Computed values

Compound, Space group, System, Theory, Volume per atom [Å³ per atom]
La2PdTi3O10, I-4m2, -, GGA-PBEsol, 11.9
CsKCdSe2, P-4m2, -, vdW-DF-C09, 34.6
double perovskite Ba2ZnMoO6, -, -, r²SCAN, 13.4
TaNbMo2S8, Pm, -3.6% uniaxial strain along [010], rVV10, 18.7